Simulation summary

ScPt2Si [Pnma, #62] was studied in r²SCAN, where its mean atomic volume equals 16.0 A^3/atom.
Within PBEsol, for its lowest face, YZrN2 [R-3m] is found to have a specific surface energy of 1.37 J/m^2 and a work function of 2.03 eV.
A neutral Cu vacancy defect in wurtzstannite Cu2ZnSiSe4 (Cu-rich growth conditions) was studied in r²SCAN, where its formation enthalpy equals 0.04 eV.
SrLaMnTaO6 [Pc, #7] was studied in r²SCAN, where its energy lowering from the most stable collinear to a non-collinear spin structure equals 0.0 meV per magnetic atom, its energy lowering due to spin noncollinearity with the structure frozen equals 0.0 meV per magnetic atom, its noncoplanar energy gain ΔE vs. the lowest collinear or coplanar spin arrangement equals 0.0 meV per magnetic atom, its E(trial's own order) − E(lowest order found, collinear or not) equals 0.0 meV per magnetic atom, its resultant moment per magnetic site with spin orientations relaxed equals 0.00 μB and its magnetisation with non-collinear order allowed equals 0.00 T.
A (10-10) slab of CoNiAs2 [P-3m1, #164] was studied in r²SCAN, where its surface formation energy equals 0.94 J/m^2.
Within r²SCAN, IrSi2 [Fm-3m, #225] is found to have a formation energy of the most stable exchange antisite pair of 2.15 eV.
Within HSE06, Ca35AuN12Te18 [P1] is found to have a calculated band gap of 0.91 eV.
TiNb2C2 [R-3m, #166] was studied in r²SCAN, where its Wulff-shape surface energy Σγ_hkl A_hkl/ΣA_hkl equals 2.35 J/m^2, its largest {hkl} Wulff area fraction equals 74 %, its particle flatness (Wulff model) equals 1.03, its elongation of the Wulff shape equals 1, its sphericity of the Wulff shape equals 0.86 and its energy of formation of a 5 nm nanocrystal equals -0.513 eV atom⁻¹.
I on O's site in arsenolite (As4O6) [Fd-3m] was studied in the study of a defect in HSE06 (with r²SCAN+rVV10's lattice and size correction), where its donor level below the CBM (HSE06) equals 2.58 eV, its EA − E_VBM of the defect (HSE06) equals 2.92 eV and its HSE06 ionization energy of the deepest defect level, measured from the nearer band edge equals 2.58 eV.
Within r²SCAN, the (121) surface of LaIn4 [Imma] is found to have a surface formation energy of 0.67 J/m^2.
Sm8Pd7TlSb16 [I-4m2, #119] was studied in r²SCAN, where its mean atomic volume equals 24.5 A^3/atom.
CaHfN2 [I41/amd] was studied in r²SCAN, where its volumetric mass density equals 7.95 g/cm³, its energy relative to competing phases equals 114 meV per atom and its cohesive energy (E_coh) equals 6.21 eV atom⁻¹.